[vdW-DF2] Tl2TiCl2Br4 (space group #12), (001) face, 11.7 Å film: ionization energy = 6.90 eV
[r²SCAN+D3(BJ)] antifluorite Mg2Ge (space group Fm-3m), (111) surface, 14.7 Å film: ionization energy = 3.31 eV
[r²SCAN] Sr2ZnPAs (space group #11), (100) face, 14.1 Å film: ionization energy = 3.13 eV
[GGA-PBEsol] double perovskite Ca2ScSbO6, (010) face, 5.6 Å film: ionization energy = 5.63 eV
[HSE06+D3(BJ)] GaAlSe3 (space group #12), sheet, 1 layer: ionization energy = 6.89 eV
[HISS] PdTl2F6 (space group P-3m1), (10-11) surface, 10.4 Å film: ionization energy = 9.08 eV
[HSE] tricalcium dinitride (space group #12), (100) face, 19.4 Å film: ionization energy = 2.90 eV
[GGA-PBEsol] alpha-B (space group R-3m), (10-11) surface, 4.0 Å film: ionization energy = 5.25 eV
[mTASK] strontium disulfide (space group #15), (010) face, 11.2 Å film: ionization energy = 4.21 eV
[HSE] CsAuTe, (001) film, about 14 Å thick, with Na for the outermost Cs: ionization energy = 5.00 eV
[HSE12s] MgVO3 (space group #63), (010) face, 10.1 Å film: ionization energy = 7.62 eV
[DFT-LDA] Cu2SiS3 (space group #36), (110) face, 16.3 Å film: ionization energy = 5.46 eV
[HSE] ordered GeSe0.5Te0.5, sheet, under +0.75% of biaxial strain in its plane: ionization energy = 4.45 eV
[HSE06+D3] PH4I (space group #129), sheet, 2 layers: ionization energy = 7.25 eV
[HSE] tungsten dioxydichloride (space group #9), sheet, 3 layers: ionization energy = 8.92 eV
[rVV10] ordered Sb2SSe0.5Te1.5 (space group #8), sheet, 1 layer (remark: doubtful): ionization energy = 6.08 eV
[GGA-PBEsol] YbCeSe3 (space group Cmcm), (100) surface, 4.0 Å film (remark: doubtful: the smearing may have much effect on the result): ionization energy = 5.11 eV
[TASK] RbSrSb (space group P4/nmm), (100) surface, 5.6 Å film: ionization energy = 1.91 eV
[r²SCAN] Ga2GeSe (space group #122), (110) face, 6.1 Å film: ionization energy = 5.00 eV
[r²SCAN] HfSnPtSe6, neutral hafnium-on-tin antisite defect in a sheet, 36-atom cell: ionization energy = 6.06 eV
[rVV10] RhSbS3 (space group #11), sheet, 2 layers: ionization energy = 5.26 eV
[TM] ordered Hf0.5Zr0.5S1.5Te0.5 (space group #6), sheet, 2 layers (remark: doubtful): ionization energy = 5.02 eV
[sX-LDA] barium tellurate (space group #14), (001) face, 20.3 Å film: ionization energy = 6.72 eV
[HISS] ordered Cd0.75Zn0.25S0.75Te0.25 (space group #156), (11-20) face, 4.1 Å film: ionization energy = 6.90 eV
[r²SCAN+rVV10] ordered GeSe0.75Te0.25 (space group #11), sheet, 2 layers: ionization energy = 4.77 eV
[GGA-PBEsol] KAuBr3, (100) film, about 11 Å thick (on the ordered crystal's own axes), with Cl for the outermost Br: ionization energy = 5.36 eV
[HSE] BaSr2RhO5 (space group #71), (100) face, 5.7 Å film: ionization energy = 4.09 eV
[GGA-PBEsol] In3GaPSb3 (space group R3m), (11-20) surface, 6.6 Å film: ionization energy = 4.75 eV
[HSE] Na4AgCl5 (space group #166), (11-20) face, 4.0 Å film: ionization energy = 6.52 eV
[GGA-PBEsol] ordered Ba0.2Ca0.8Te (space group #12), (100) face, 13.1 Å film: ionization energy = 4.91 eV
[GGA-PBEsol] Rb2NbO3F (space group #107), (100) face, 6.0 Å film: ionization energy = 4.21 eV
[DFT-LDA] ordered GeS0.25Se0.5Te0.25 (space group #6), sheet, 1 layer: ionization energy = 4.87 eV